Calculated properties

| compound | space group | method | volume per atom [Å³ per atom] |
|---|---|---|---|
| CsAs$_{4}$O$_{6}$F | C2/m, monoclinic | r2SCAN+rVV10 | 17.5 |